Simulation summary

formula	symmetry	theory	result
zinc selenide (111)A on CaCd$_2$Sb$_2$(0001), lattice match 2	-	r2SCAN+rVV10	interfacial work of separation 0.598 J/m²; d$_{min}$ (film–substrate) 2.81 angstrom; interface dipole 0.405 eV
36H-carborundum	-	r2SCAN	misfit strain for the best symmetry-preserving match to GaN(0001) 3.4 %; minimal coincident interface area (MCIA) with GaN(0001) at 2% tolerance 105 Å²; misfit strain for the best simple symmetry-preserving match to GaN(0001) 3.4 %; lattice mismatch strain with the GaN(0001) substrate at the best simple match 3.4 %
palladium thiophosphate (0001)/indium nitride (10$\bar{1}$0)	-	r2SCAN+rVV10 with HSE06 band edges	valence band offset ΔE$_v$ (positive if lower in InN) -1.42 eV; conduction band offset ΔE$_c$ (positive if lower in InN) 0.424 eV
tantalum dioxide (110) on Ag$_5$SbS$_4$(110)	-	r2SCAN+rVV10	d$_{min}$ (film–substrate) 2.37 angstrom; interface dipole -0.960 eV
I4/mmm PbF4(001) on P42/mnm TiO2(100)	-	r2SCAN+rVV10	interfacial work of separation 1.03 J/m²; d$_{min}$ (film–substrate) 1.90 angstrom; interface dipole 2.06 eV
calcium molybdate (001)/copper tungsten sulfide (001)	-	r2SCAN+rVV10 with HSE06 band edges	valence band offset ΔE$_v$ (positive if lower in Cu$_2$WS$_4$) -1.67 eV; conduction band offset ΔE$_c$ (positive if lower in Cu$_2$WS$_4$) 0.852 eV
potassium peroxide (110) on beryllium oxide (11$\bar{2}$0)	-	r2SCAN+rVV10	interfacial work of separation 0.717 J/m²; d$_{min}$ (film–substrate) 1.64 angstrom; interface dipole -2.32 eV
Re4 Ta3 Zr1	Im$\bar{3}$m, cubic	r2SCAN	heat of formation -0.44 eV/atom